[rev-vdW-DF2] loss of one N atom from adsorbed N2O to the Ru(0001) surface, leaving NO* and N*, at a PF3 precoverage of 2.9 per nm², 1.02 nm² surface supercell (remark: not checked against measurements): reaction energy for separately adsorbed reactants and products = -2.13 eV
[r2SCAN on r2SCAN+rVV10 geometries] non-crystalline SiBCN with 8 atom % H (represented by Si28B24N54C8H10), reaction B-N + HBr → B-Br + H-N of one molecule with one B-N bond, local environment of one bond selected as typical: 1.44 Å long, 2 N and 1 C on the attacked B, 1 H and 2 B on the outgoing N, whose other bonds lie at 104° and 114° to it (remark: the same calculation in r2SCAN+rVV10 missed its lab check on reaction energies; the glass is a bond-switching model; this glass's gap and easiest reactions may be those of defects; the molecule splits at another bond first): ΔrE relative to the infinitely separated molecule and glass, negative if exoergic = -0.28 eV
[r2SCAN+rVV10//rev-vdW-DF2] decomposition of adsorbed SiCl2OCH(CH3)2 to adsorbed CH3CH(CH3)O and adsorbed SiCl2 on Si/Ti-terminated Ti5Si3(0001) (remark: not checked against measurements; run without spin, with rev-vdW-DF2's change with spin added; the program warned about an electronic state): reaction energy for separately adsorbed reactants and products = -1.14 eV
[r2SCAN on r2SCAN+rVV10 geometries] SiO2 (amorphous, low density), reaction Si-O + H2 → Si-H + H-O of one molecule with one Si-O bond, scission of a representative 1.61 Å bond, with 4 O around the attacked silicon and 2 Si subtending 146° at the leaving oxygen (remark: the same calculation in r2SCAN+rVV10 missed its lab check on reaction energies; the glass is a bond-switching model; the attacked bond doesn't fully break): ΔrE relative to the infinitely separated molecule and glass, negative if exoergic = 1.80 eV